{"formula": "orthorhombic Ga2ZnRh6Hf3", "sg": "#71", "xc": "DFT (PBEsol)", "density of states N(E) averaged over approximately EF ± 0.4 eV [states/eV per atom]": 0.537, "highest Γ-point phonon frequency of the simulation cell [1/cm]": 206.4}
{"formula": "orthorhombic SnZn2CuCa", "sg": "#42", "xc": "HSE06 hybrid DFT", "density of states N(E) averaged over approximately EF ± 0.4 eV [states/eV per atom]": 0.369, "highest Γ-point phonon frequency of the simulation cell [1/cm]": 201.7}
{"formula": "orthorhombic PdHf2Si2", "sg": "#71", "xc": "DFT (PBEsol)", "density of states N(E) averaged over approximately EF ± 0.4 eV [states/eV per atom]": 0.534}
{"formula": "tetragonal Ca6La3SrBa2", "sg": "#107", "case": "(110) in-plane biaxial strain of +3%", "xc": "vdW-DF3-opt1", "density of states N(E) averaged over approximately EF ± 0.4 eV [states/eV per atom]": 1.492, "E(ε) − E(0) [meV/atom]": 5.063, "average in-plane stress (tensile positive) [GPa]": 0.682}
{"formula": "fcc ruthenium", "xc": "r2SCAN meta-GGA", "density of states N(E) averaged over approximately EF ± 0.4 eV [states/eV per atom]": 1.073, "G_VRH [GPa]": 191.4, "Young's modulus (Voigt–Reuss–Hill average) [GPa]": 482.2, "elastic modulus C11 [GPa]": 504.1, "elastic modulus C12 [GPa]": 249.8, "elastic modulus C44 [GPa]": 251.7, "experiment": "Ru (P63/mmc): shear modulus = 176 GPa, Young's modulus = 410 GPa (293 K)"}
{"formula": "orthorhombic Pd4La2Mg3Li", "sg": "#21", "xc": "r2SCAN meta-GGA", "density of states N(E) averaged over approximately EF ± 0.4 eV [states/eV per atom]": 0.469, "highest Γ-point phonon frequency of the simulation cell [1/cm]": 362.9, "mixing energy relative to Mg2LaPd2 and Li2LaPd2 in the I4/mmm structure [meV/atom]": -3.767}
{"formula": "rhombohedral Zn3CoMg2", "sg": "#166", "xc": "HSE06 hybrid DFT", "density of states N(E) averaged over approximately EF ± 0.4 eV [states/eV per atom]": 0.391, "G_VRH [GPa]": 53.83, "Young's modulus (Voigt–Reuss–Hill average) [GPa]": 134.1, "elastic modulus C11 [GPa]": 151.7, "elastic modulus C12 [GPa]": 58.87, "elastic modulus C13 [GPa]": 45.57}
{"formula": "orthorhombic NiCu2Y6Mg3", "sg": "#65", "case": "(010) in-plane biaxial strain of +0.5%", "xc": "r2SCAN meta-GGA", "density of states N(E) averaged over approximately EF ± 0.4 eV [states/eV per atom]": 0.703, "E(ε) − E(0) [meV/atom]": 0.238, "average in-plane stress (tensile positive) [GPa]": 0.387}
{"formula": "orthorhombic ZnFeOsTa", "sg": "#44", "xc": "r2SCAN meta-GGA", "density of states N(E) averaged over approximately EF ± 0.4 eV [states/eV per atom]": 0.746, "spin polarization near EF [%]": -67.08, "highest spin moment of any atom [μB]": 1.361}
{"formula": "orthorhombic iron distannide (FeSn2)", "sg": "#69", "xc": "DFT (PBEsol)", "density of states N(E) averaged over approximately EF ± 0.4 eV [states/eV per atom]": 0.533, "highest spin moment of any atom [μB]": 1.685, "experiment": "FeSn2 (C16 (CuAl2 type), I4/mcm): ordered moment = 1.64 μB (for Fe, 5 K)"}
{"formula": "geversite (platinum diantimonide)", "case": "(001) in-plane biaxial strain of -2.25%", "xc": "DFT-LDA", "density of states N(E) averaged over approximately EF ± 0.4 eV [states/eV per atom]": 0.168, "E(ε) − E(0) [meV/atom]": 20.20, "average in-plane stress (tensile positive) [GPa]": -6.694}
{"formula": "cubic AlLa3O", "sg": "#221", "xc": "mBEEF", "density of states N(E) averaged over approximately EF ± 0.4 eV [states/eV per atom]": 0.696}
{"formula": "TaV", "sg": "P4/mmm", "case": "3 + 3 superlattice", "xc": "r2SCAN meta-GGA", "density of states N(E) averaged over approximately EF ± 0.4 eV [states/eV per atom]": 1.394, "polarization-averaged intraband plasma energy [eV]": 6.659, "in-plane Drude plasma frequency [eV]": 7.251, "bare c-axis plasma frequency ωp,c [eV]": 5.278, "bulk resistivity × MFP, directional mean [10⁻¹⁶ Ω m²]": 5.160, "product of resistivity and electron mean free path in the ab plane [10⁻¹⁶ Ω m²]": 4.209}
{"formula": "monoclinic ordered In2.5Ga0.5PBi2", "sg": "#5", "case": "at the lattice parameters of In5GaAs2Bi4", "xc": "rVV10", "density of states N(E) averaged over approximately EF ± 0.4 eV [states/eV per atom]": 0.142}
{"formula": "rhombohedral Rh3CoSe8", "sg": "#166", "xc": "DFT-LDA", "density of states N(E) averaged over approximately EF ± 0.4 eV [states/eV per atom]": 0.862}
{"formula": "orthorhombic In2TlMo3Hf6", "sg": "#65", "xc": "LDA (VWN)", "density of states N(E) averaged over approximately EF ± 0.4 eV [states/eV per atom]": 0.593}
{"formula": "tetragonal ZnRu3V2", "sg": "#123", "xc": "r2SCAN meta-GGA", "density of states N(E) averaged over approximately EF ± 0.4 eV [states/eV per atom]": 0.654}
{"formula": "YTiN2", "sg": "C2/m", "xc": "WC", "density of states N(E) averaged over approximately EF ± 0.4 eV [states/eV per atom]": 0.337}
{"formula": "tetragonal Al4Ir6VTa", "sg": "#139", "case": "-1.2% [001] uniaxial strain", "xc": "vdW-DF-cx", "density of states N(E) averaged over approximately EF ± 0.4 eV [states/eV per atom]": 0.381}
{"formula": "EuGe2-type barium disilicide", "xc": "HSE12", "density of states N(E) averaged over approximately EF ± 0.4 eV [states/eV per atom]": 0.171}
{"formula": "tetragonal W3TaHf4Si4", "sg": "#121", "xc": "mTASK", "density of states N(E) averaged over approximately EF ± 0.4 eV [states/eV per atom]": 0.402}
{"formula": "orthorhombic AlAuZr", "sg": "#63", "xc": "DFT (PBEsol)", "density of states N(E) averaged over approximately EF ± 0.4 eV [states/eV per atom]": 0.704, "highest Γ-point phonon frequency of the simulation cell [1/cm]": 329.8}
{"formula": "rhombohedral PbSnNi2O6", "sg": "#146", "xc": "DFT (PBEsol)", "density of states N(E) averaged over approximately EF ± 0.4 eV [states/eV per atom]": 0.418, "spin polarization near EF [%]": 4.87, "highest Γ-point phonon frequency of the simulation cell [1/cm]": 551.8, "highest spin moment of any atom [μB]": 1.525}
{"formula": "hexagonal Al3ZnTi2", "sg": "#194", "case": "at the lattice parameters of Sc2ZnAl3", "xc": "WC", "density of states N(E) averaged over approximately EF ± 0.4 eV [states/eV per atom]": 0.737}